monoclinic HfO2 (P2_1/c), Mg(Hf)–V(O) center, O site, CN = 3 (Hf), d_avg = 2.08 Å, M = 1 μB (q = +1), 0 μB (q = 0) / DD-r²SCAN (remark: one charge is never the lowest (negative U); the host also self-traps holes; such values missed their lab check) / vertical photoionisation energy for hole release from charge state +1: 2.83 eV
single W atom adsorbed on the (110) surface (Si/W termination) of C11b-structured WSi2, unreconstructed surface / DFT-r2SCAN (remark: not checked against measurements; its lowest form is W on Si's site plus Si adatom; uses lower magnetic states in which it wasn't relaxed; this ideal face wouldn't be stable in equilibrium; may not be converged with the cell's size) / effective formation energy with chemical potentials set by the stoichiometric bulk crystal at 300 °C: 1.88 eV